Simulation summary

As2 O8 Te1 (P2₁/c)
functional: r2SCAN+rVV10
mean time between polar phonon emissions by a hot electron: 4.4 fs
hot-electron cooling rate −dE/dt from polar LO-phonon emission: 18.228 eV/ps
hot-electron mass: 0.534 m_e
1/ε_∞ − 1/ε_0 entering the cooling rate: 0.1425